revTPSS gives the Zr-Cu-Zn compound Zr3Cu2Zn (Fd-3m, #227) a density of states N(E) averaged over approximately EF ± 0.4 eV of 1.000 states/eV per atom.

DFT (PBE) predicts that InGaAsSb (R3m, #160) has a density of states N(E) averaged over approximately EF ± 0.4 eV of 0.121 states/eV per atom.

DFT (PBEsol) gives strontium silver antimonide (SrAg4Sb2) (R-3m, #166) a density of states N(E) averaged over approximately EF ± 0.4 eV of 0.175 states/eV per atom.

r2SCAN meta-GGA predicts that a neutral Si antisite on the Ge site in Ti2SiGe (P2/m, #10) (24-atom cell) has a density of states N(E) averaged over approximately EF ± 0.4 eV of 0.565 states/eV per atom.

r²SCAN+rVV10+SOC gives zirconium carbide (Zr3C2) (R-3c, #167) a density of states N(E) averaged over approximately EF ± 0.4 eV of 0.564 states/eV per atom.

PBE+D3(BJ) predicts that BiSbCl8 (Immm, #71) (remark: doubtful: the cells may differ in a second way, such as a distortion that only some of them made, so their differences needn't come from the stated change) has a density of states N(E) averaged over approximately EF ± 0.4 eV of 0.274 states/eV per atom.

revPBE+D3(BJ) gives Li substituting for Cd in Cd2Al5 (I4/mmm) (1 in 10) a density of states N(E) averaged over approximately EF ± 0.4 eV of 0.362 states/eV per atom.

DFT-LDA gives platinum nickel silicide (PtNiSi2) (P4mm, #99) a density of states N(E) averaged over approximately EF ± 0.4 eV of 0.250 states/eV per atom.

r2SCAN meta-GGA gives the Sc-Ta-Mo compound ScTaMo4 (F-43m, #216) a density of states N(E) averaged over approximately EF ± 0.4 eV of 0.505 states/eV per atom.

DFT (PBEsol) predicts that Fe incorporated on the Co sublattice in C15 ZrCo2 (1 in 16) has a density of states N(E) averaged over approximately EF ± 0.4 eV of 1.245 states/eV per atom, a degree of spin polarisation around EF of -6.02 %, a total spin magnetic moment of the cell of 2.022 μ_B and a largest atomic spin magnetic moment of 1.213 μ_B.

DFT (PBE) predicts that Mn incorporated on the In sublattice in rock-salt InN (Fm-3m, #225) (1 in 16) has a density of states N(E) averaged over approximately EF ± 0.4 eV of 0.096 states/eV per atom, a degree of spin polarisation around EF of 83.34 %, a total spin magnetic moment of the cell of 3.949 μ_B and a largest atomic spin magnetic moment of 3.751 μ_B.

DFT (PBE) gives L12 PtAu3 (Pm-3m) a density of states N(E) averaged over approximately EF ± 0.4 eV of 0.433 states/eV per atom.

r2SCAN meta-GGA gives Sb incorporated on the Si sublattice in hR3-CaSi2 (under -1.2% of biaxial strain in the (0001) plane, 3.12% Sb) a density of states N(E) averaged over approximately EF ± 0.4 eV of 0.209 states/eV per atom.

DFT (PBE) gives Lu2IrAgBi2 (R3m) a density of states N(E) averaged over approximately EF ± 0.4 eV of 0.132 states/eV per atom.

r²SCAN+SOC gives Zr incorporated on the Th sublattice in thorium bismuth selenide (ThBiSe) (P4/nmm, #129) (1 in 8) (remark: doubtful) a density of states N(E) averaged over approximately EF ± 0.4 eV of 0.566 states/eV per atom.

r2SCAN meta-GGA predicts that a neutral P vacancy in strontium copper phosphide (SrCuP) (P6_3/mmc, #194) (24-atom cell) has a density of states N(E) averaged over approximately EF ± 0.4 eV of 0.226 states/eV per atom.

SCAN gives a neutral Mo vacancy (site 4 of 5) in WMo7N8 (Cm) (32-atom cell) a density of states N(E) averaged over approximately EF ± 0.4 eV of 0.402 states/eV per atom.

DFT (PBEsol) gives tungsten molybdenum silicide (W2MoSi6) (Fmmm, #69) a density of states N(E) averaged over approximately EF ± 0.4 eV of 0.126 states/eV per atom.

DFT (PBE) predicts that TaVTe5Se3 (P1) has a density of states N(E) averaged over approximately EF ± 0.4 eV of 0.338 states/eV per atom, a degree of spin polarisation around EF of -3.36 %, a largest atomic spin magnetic moment of 0.638 μ_B and a mixing energy relative to TaVTe8 and TaVSe8 in the P422 structure of -5.329 meV per atom.

DFT-LDA predicts that the Zr-Ag-Sn compound ZrAg5Sn2 (Pmm2, #25) has a density of states N(E) averaged over approximately EF ± 0.4 eV of 0.425 states/eV per atom.

DFT-LDA predicts that Ti2CN (Amm2, #38) has a density of states N(E) averaged over approximately EF ± 0.4 eV of 0.304 states/eV per atom.

DFT (PBEsol) predicts that BaAl5O9 (P63/mmc) (remark: doubtful) has a density of states N(E) averaged over approximately EF ± 0.4 eV of 0.365 states/eV per atom.

DFT (PBEsol) gives manganese aluminum carbide (Mn3AlC) (Pm-3m, #221) a density of states N(E) averaged over approximately EF ± 0.4 eV of 0.851 states/eV per atom, a degree of spin polarisation around EF of -26.52 % and a largest atomic spin magnetic moment of 1.131 μ_B. Experimentally, Mn3AlC (Pm-3m) has an ordered moment of 1.25 μB (perovskite type, for Mn).

rev-vdW-DF2 gives Mo3PtSSe4Te3 (Pm, #6) a density of states N(E) averaged over approximately EF ± 0.4 eV of 0.226 states/eV per atom.

DFT-LDA gives Fe incorporated on the Mo sublattice (site 2 of 2) in titanium molybdenum niobium sulfide (TiMo2NbS8) (P3m1, #156) (1 in 6) a density of states N(E) averaged over approximately EF ± 0.4 eV of 0.433 states/eV per atom, a degree of spin polarisation around EF of 13.18 %, a total spin magnetic moment of the cell of 1.472 μ_B and a largest atomic spin magnetic moment of 1.051 μ_B.

DFT (PBE) predicts that TaNb14C6N9 (Cm, #8) has a density of states N(E) averaged over approximately EF ± 0.4 eV of 0.451 states/eV per atom.

r2SCAN meta-GGA predicts that the Ag-Au-Cu-Sn compound Ag4AuCuSn6 (R-3, #148) has a density of states N(E) averaged over approximately EF ± 0.4 eV of 0.358 states/eV per atom.

optB88-vdW gives a neutral Zr vacancy in ZrSiO (P4/nmm, #129) (24-atom cell) a density of states N(E) averaged over approximately EF ± 0.4 eV of 0.174 states/eV per atom.

DFT (PBEsol) gives Ni incorporated on the Co sublattice in half-Heusler MnCoTe (1 in 8) a density of states N(E) averaged over approximately EF ± 0.4 eV of 0.388 states/eV per atom, a degree of spin polarisation around EF of 92.54 %, a total spin magnetic moment of the cell of 33 μ_B and a largest atomic spin magnetic moment of 3.523 μ_B.

DFT (PBEsol) gives B incorporated on the C sublattice in titanium niobium carbide (TiNbC2) (R-3m, #166) (25% B) a density of states N(E) averaged over approximately EF ± 0.4 eV of 0.303 states/eV per atom.

DFT (PBE) predicts that the Pd-Au compound PdAu (P4/nmm, #129) (remark: doubtful) has a density of states N(E) averaged over approximately EF ± 0.4 eV of 0.777 states/eV per atom.

DFT (PBEsol) gives N incorporated on the C sublattice in α-Nb2C (Pnma, #62) (1 in 8) a density of states N(E) averaged over approximately EF ± 0.4 eV of 0.409 states/eV per atom.